formula & space group & case & method & remark & result \\
\hline
4H-SiC & P63mc & interstitial B, 4H polytype, charge +3, atom: Si with 4 C at 1.83 to 1.94 Å and 1 B at 2.31 Å, 2.3 Å from the defect & HSE06 ΔSCF on r²SCAN geometries & such values missed their lab check; the frozen core may make Si's shifts 10 to 20% too large & Si 2p BE shift referenced to the same crystallographic site in the pristine host 1.70 eV; ΔE$_{B}$(Si 2p) relative to the perfect-crystal Si site average 1.68 eV \\
cubic Cu & Fm$\bar{3}$m, cubic & W_Cu–P_Cu defect pair, supercell size: 108 sites & RPBE on rescaled r²SCAN geometries & the same calculation in r2SCAN missed its lab check on indium's pairs in Cu and Ag & binding energy E$_{b}$ in the most energetically favorable arrangement identified (positive values indicate attraction) 0.412 eV \\
O vacancy with added F near the interface of amorphous Al2O3 on β-Ga2O3(-201) & - & 1.1 Å into the β-Ga2O3 from interface 1 & r²SCAN & one site in one model; not checked against measurements & F binding energy at fixed charge state q = +1 (free-atom reference, positive = bound) 6.33 eV; binding energy (positive if bound) relative to a free F atom (Fermi level at the VBM of β-Ga2O3) 4.59 eV; binding energy (positive if bound) relative to a free F atom (Fermi level at mid-gap of β-Ga2O3) 5.96 eV; binding energy (positive if bound) relative to a free F atom (Fermi level at the CBM of β-Ga2O3) 4.45 eV \\
a 5-atom Ag cluster on bare TaC(100) & - & lowest heaped or upright form & r²SCAN+rVV10 & - & min. d(Ag–Ag), intracluster 2.69 Å; shortest adsorbate–C(surface) distance 2.45 Å; total Bader charge of the cluster -0.28 e; μ$_{spin}$(cluster), Hirshfeld 0.0 μ_B; E$_{adh}$ (vs. isolated cluster at its as-adsorbed geometry, positive if bound) 6.08 eV \\
amorphous In-Ga-O with In:Ga = 3:1 & - & O atom (bonded to 3 In; 2.73 Å from the defect) at an O vacancy holding two H (charge +2; as one H on metal and a hydroxyl; the missing O was bonded to 3 In; nearest metals In at 1.8 Å, In at 2.2 Å, In at 2.3 Å, In at 3.7 Å and In at 3.7 Å) & r²SCAN & such values missed their lab check; a learned potential made the glass & ¹⁷O quadrupole coupling constant (C_Q) 6.16 MHz; EFG asymmetry parameter η 0.11 \\
Rh(CH$_{2}$CHCHCH$_{2}$)(a) → Rh(a) + CH$_{2}$CHCHCH$_{2}$(a) on the (111) face of rhodium & - & - & RPBE//rev-vdW-DF2 & the saddle has no imaginary mode on a rigid slab & intrinsic activation energy of the surface step, from the adsorbed reactant 0.66 eV \\
InAs (F-43m) with Sn on 1.56% of the In sites (2.8×10²⁰ cm⁻³) & - & periodic array of neutral dopants, at the undoped r2SCAN+rVV10 lattice, no spin-orbit coupling & r²SCAN & the same calculation in HSE06 missed its lab check & computed energy gap change of the dopant-free host with an equal number of excess electrons in a homogeneous neutralizing background -0.004 eV \\
splitting of CHCN* into CH* and CN* on the RuAl(100) surface with aluminum as the outermost layer & - & - & r²SCAN+rVV10//rev-vdW-DF2 & not checked against measurements & reaction energy relative to isolated adsorbed species, without coadsorbate interactions 1.12 eV \\